Calculated properties

With transition-state theory on r²SCAN+rVV10, we obtain for the reaction Si-H* + Mo(NtBu)2(NMe2)2 → Si-NMe2* + MoH(NtBu)2(NMe2) (Mo(NtBu)2(NMe2)2 = bis(tert-butylimido)bis(dimethylamido)molybdenum) on Si(100)-(2×1), with one H on each dimer atom (2.36 nm² cell, gas at 10 Pa) (remark: this method missed its lab check on sticking probabilities; a lower path may exist; with estimated vibrations) a log10(r_net / s⁻¹) per site at 150 °C, competing reactions neglected of -6.1, a log10(r_net / s⁻¹) per site at 250 °C, competing reactions neglected of -5.4, a log10(r_net / s⁻¹) per site at 350 °C, competing reactions neglected of -4.9 and a log10(r_net / s⁻¹) per site at 450 °C, competing reactions neglected of -4.5.
With r²SCAN+rVV10, we obtain for the reaction O-H* + Ni(dmap)2 → O-Ni(dmap)* + Hdmap (Ni(dmap)2 = bis(1-dimethylamino-2-propoxo)nickel) on a-SiO2 (4.1 OH/nm²) (slab cell with a surface area of 1.45 nm²) (remark: a structure isn't fully relaxed; an unconfirmed saddle; its electronic state is in doubt; one patch of a glass that a learned potential made; the slab has a lower form) a Bader atomic charge of the H atom taking part in the reaction, at the transition state of 0.66 e, a Bader atomic charge of the Ni atom taking part in the reaction, at the transition state of 1.05 e and a Bader atomic charge of the N atom taking part in the reaction, at the transition state of -1.05 e.
Calculations on the reaction [C4H9S]* + Hf(NMe2)4 → NMe2* + [C4H9S]Hf(NMe2)3* (Hf(NMe2)4 = tetrakis(dimethylamido)hafnium) at a full inhibitor layer of butanethiol (bound by BuSH → C4H9S* + ½ H2; 5.9 per nm²) on bare Cu(100) (1.01 nm² cell, gas at 10 Pa) with transition-state theory on optB88-vdW//r²SCAN+rVV10 (remark: not checked against measurements; a higher saddle may lie on the way; a product has no bond to the surface, and might desorb; a surface atom is drawn up, over an unknown barrier; an inhibitor lifts off the surface, over an unknown barrier; from a constrained structure, not a true saddle; includes a rearrangement of the surface; the product can fall back, so it assumes a further step that takes 1 s; the separated products may be too high; the top may be a constrained point on the way into the layer; with estimated vibrations) yield a log10(r_net / s⁻¹) per site at 150 °C, competing reactions neglected of -30.2, a log10(r_net / s⁻¹) per site at 250 °C, competing reactions neglected of -28.0 and a log10(r_net / s⁻¹) per site at 350 °C, competing reactions neglected of -26.4.
With transition-state theory on rev-vdW-DF2//r²SCAN+rVV10, we obtain for the reaction [C4H9S]* + MoCl5 → Cl* + [C4H9S]MoCl4 at a full inhibitor layer of butanethiol (bound by BuSH → C4H9S* + ½ H2; 5.3 per nm²) on W(110), with half a layer of O in threefold hollows (2×1) (1.70 nm² cell, gas at 10 Pa) (remark: not checked against measurements; a higher saddle may lie on the way; an inhibitor lifts off the surface, over an unknown barrier; each molecule is taken to wait as the bound ion; from a constrained structure, not a true saddle; the adsorbed precursor is ionized, so this holds only at about one per cell; with estimated vibrations) a log10(r_net / s⁻¹) per site at 250 °C, competing reactions neglected of -7.5, a log10(r_net / s⁻¹) per site at 400 °C, competing reactions neglected of -6.0 and a log10(r_net / s⁻¹) per site at 550 °C, competing reactions neglected of -5.0.
With optB88-vdW//r²SCAN+rVV10, we obtain for trichloro(cyclopentadienyl)hafnium adsorbed on a full inhibitor layer of butanethiol (bound by BuSH + OH* → C4H9S* + H2O; 3.3 per nm²), less one molecule per cell, on a-HfO2 (6.7 OH/nm²) (slab cell with a surface area of 1.19 nm²) (remark: not checked against measurements; one patch of a glass that a learned potential made) a ΔE_ads for the molecularly adsorbed state (negative = stable) of -1.55 eV.
Calculations on tetrakis(dimethylamido)hafnium adsorbed on a full inhibitor layer of octylphosphonic acid (bound by OctPO3H2 → PC8H18O3* + ½ H2; 5.7 per nm²), less one molecule per cell, on Ru (0001), bare (slab cell with a surface area of 1.57 nm²) with optB88-vdW//r²SCAN+rVV10 (remark: not checked against measurements; the reference layer relaxed to a lower form) yield a ΔE_ads for the molecularly adsorbed state (negative = stable) of -1.01 eV.
Calculations on the reaction MoOCl3* + H2 → MoHCl3(OH)* on TiN(111) with a complete layer of O on the next layer's N sites and H on every third O, carrying the product of O-H* + MoOCl4 → O-MoOCl3* + HCl (0.93 nm² supercell, gas pressure 10 Pa) with transition-state theory on optB88-vdW//r²SCAN+rVV10 (remark: not checked against measurements; other bonds change too; the precursor's own reaction is doubtful; with estimated vibrations) yield a log10 of the rate constant from the adsorbed state in s⁻¹ at 250 °C of -4.4.
With transition-state theory on HSE06-D3(BJ)//r²SCAN+rVV10, we obtain for the reaction O-H* + SiH2Cl2 → O-SiH2Cl* + HCl on a-Al2O3 (7.2 OH/nm²) (1.11 nm² supercell, gas pressure 10 Pa) (remark: r2SCAN+rVV10 missed its lab check on sticking probabilities; a lower path may exist; an adduct forms first, over the path's highest saddle; one patch of a glass that a learned potential made; other bonds change too; the saddle covers only part of the step; the slab has a lower form) a log10 of the reaction probability per impingement at T = 250 °C of -0.9.